Sc₂MoN [#11] by DFT (r2SCAN) -> formation energy per atom -1.1 eV per atom
Mg₂MoCr₃C₂ [#194] by DFT (r2SCAN) -> bulk elastic modulus 100 GPa